r²SCAN gives D03 AlCu3 a formation energy of -0.18 eV atom⁻¹. In experiments on AlCu3 (phase not stated), the formation enthalpy is -16.8 kcal/mol, or -0.182 eV/atom (298 K).
r²SCAN predicts that rhombohedral InNi2PbO6 (R3, rhombohedral) has a formation energy of -1.23 eV atom⁻¹.
r²SCAN predicts that monoclinic Ni6Sc2Si (C2/m, monoclinic) has a formation energy of -0.54 eV atom⁻¹.
r²SCAN gives Mn3Pd12Ga (P4/mmm) a formation energy of -0.38 eV atom⁻¹.
r²SCAN gives orthorhombic YCaSi2 (Amm2, orthorhombic) a formation energy of -0.71 eV atom⁻¹.
HSE06+D3 predicts that Na2SnSe3 (P21/c) has a formation energy of -0.91 eV atom⁻¹.
r²SCAN gives triclinic CuAg24Sb7O32 (P1, triclinic) a formation energy of -0.70 eV atom⁻¹.
HSE gives tetragonal ZnSrCl4 (I4_1/a, tetragonal) a formation energy of -1.99 eV atom⁻¹.
r²SCAN gives Zr7GaC8 (Fm-3m) (no spin) a formation energy of -0.63 eV atom⁻¹.
r²SCAN predicts that orthorhombic Pd5Ba2As3 (Ibam, orthorhombic) has a formation energy of -0.76 eV atom⁻¹.
HSE predicts that O'3-NiNaO2 (C2/m, monoclinic) has a formation energy of -1.35 eV atom⁻¹.
HSE gives orthorhombic Fe2BaO4 (Cmc2_1, orthorhombic) a formation energy of -2.17 eV atom⁻¹.